First-principles data

Crystal & Symmetry & Case & Functional & Remark & Axial part b of the tungsten-183 hyperfine interaction (A∥ = a_iso + 2b) [MHz] \\
\hline
hafnium dioxide & Pca2₁ & W_Hf, charge -2, spin 1, about C1 symmetry, nucleus: W with 6 O at 2.09 to 2.32 Å and 1 Hf at 2.88 Å, part of the defect and with the most spin & PBEsol on HSE06 geometries & transition-metal guests' couplings missed their lab check; this charge is never the stable one; the electron may be partly the host's own; the orbital term is left out, and may be large; the isotropic part lacks core polarization & 7.76 \\
indium gallium zinc oxide & P2/m & W_In, Ga and Zn ordered in rows, charge +1, spin 1, on the In site with 6 O at a mean 2.19 Å, about C2h symmetry, nucleus: W with 6 O at 2.02 to 2.13 Å, part of the defect and with the most spin & PBEsol on HSE06 geometries & transition-metal guests' couplings missed their lab check; sensitive to the k-mesh; rough, as it's sensitive to the k-mesh; the orbital term is left out, and may be large; the isotropic part lacks core polarization & 15.2 \\
hafnium zirconate & Pc & nearest-neighbor Sr_Hf–W_Hf pair, polar orthorhombic phase, Hf and Zr in alternate (001) planes, charge -2, spin 1, about C1 symmetry, nucleus: W with 7 O at 2.00 to 2.20 Å, part of the defect and with the most spin & HSE & transition-metal guests' couplings missed their lab check; the orbital term is left out, and may be large; the isotropic part lacks core polarization; in a test radical the isotropic part was over 25% off the all-electron value & 8.19 \\
germanium & - & W_Ge, at the measured lattice, charge -1, spin 1/2, about D2d symmetry, nucleus: W with 4 Ge at 2.44 to 2.45 Å, part of the defect and with the most spin & r2SCAN on HSE06 geometries & transition-metal guests' couplings missed their lab check; the orbital term is left out, and may be large; the isotropic part lacks core polarization; in a test radical the isotropic part was over 25% off the all-electron value & 12.0 \\